When W(CH₃NCH₂)(N(CH₃)₂)/W(110) is calculated with rev-vdW-DF2, the shortest adsorbate-surface W-W bond length is 2.47 Å, the shortest adsorbate-to-substrate C–W bond distance is 2.40 Å, the shortest adsorbate-to-substrate H–W bond distance is 2.16 Å, the shortest adsorbate-to-substrate N–W bond distance is 2.15 Å, the d(C–H) in the adsorbate is 1.14 Å and the r_max(W–N), adsorbate-internal bonds is 2.13 Å.